| Crystal | Symmetry | measured | Method | Result |
|---|---|---|---|---|
| trigonal Cs4 F4 Hg1 Te1 | P3m1, trigonal | - | rev-vdW-DF2 | crystal density 5.19 g/cm^3 |
| hexagonal Cr2Se3 (chromium sesquiselenide) | P63/mcm, hexagonal | Cr2Se3 (M (monoclinic, I2/m), C2/m): density = 5.84 g/cm³ (X-ray density); Cr2Se3 (phase not stated): cohesive energy = 3.47 eV per atom (heats of formation) | r2SCAN+rVV10 | crystal density 5.95 g/cm^3; formation energy with respect to competing phases 67 meV per atom; cohesive energy 3.89 eV/atom; total DOS at the Fermi energy 0.13 per eV per atom |
| orthorhombic Lu1 Si3 | Cmcm, orthorhombic | - | r2SCAN+rVV10 | crystal density 6.09 g/cm^3; formation energy with respect to competing phases 96 meV per atom; cohesive energy 5.11 eV/atom; total DOS at the Fermi energy 0.29 per eV per atom |
| rhombohedral Cs2 Pb3 | R-3, rhombohedral | - | r2SCAN+rVV10 | crystal density 6.08 g/cm^3; cohesive energy 2.45 eV/atom; total DOS at the Fermi energy 0.433 per eV per atom |
| orthorhombic Al1 B4 Be1 | Cmmm, orthorhombic | - | DFT-PBE | crystal density 2.73 g/cm^3; formation energy with respect to competing phases 125 meV per atom; cohesive energy 5.27 eV/atom; total DOS at the Fermi energy 0.13 per eV per atom |
| orthorhombic Ge7 La1 Os2 | Cmmm, orthorhombic | - | DFT-r2SCAN | crystal density 8.43 g/cm^3; cohesive energy 4.88 eV/atom; total DOS at the Fermi energy 0.534 per eV per atom |
| monoclinic Ge1 O5 Sr1 Ti1 | Cc, monoclinic | - | DFT-r2SCAN | crystal density 4.68 g/cm^3; formation energy with respect to competing phases -18 meV per atom; cohesive energy 5.93 eV/atom |
| tetragonal Ac1 H1 O1 | P42/mmc, tetragonal | - | r2SCAN+D4 | crystal density 7.99 g/cm^3; formation energy with respect to competing phases 24 meV per atom |
| LaBiS2I2 | Pmm2 | - | r2SCAN+D4 | crystal density 4.85 g/cm^3; formation energy with respect to competing phases 69 meV per atom |
| cubic CaCl2 (calcium dichloride) | Fd-3m, cubic | CaCl2 (Pnnm): density = 2.15 g/cm³ (given as specific gravity) | DFT (LDA) | crystal density 2.16 g/cm^3 |
| orthorhombic Na1 O8 Pa3 | Cmmm, orthorhombic | - | r2SCAN+rVV10 | crystal density 8.94 g/cm^3; cohesive energy 7.46 eV/atom |
| Hf9Zr | P-6m2 | - | DFT-r2SCAN | crystal density 12.54 g/cm^3; formation energy with respect to competing phases 6 meV per atom; cohesive energy 6.29 eV/atom; total DOS at the Fermi energy 0.63 per eV per atom |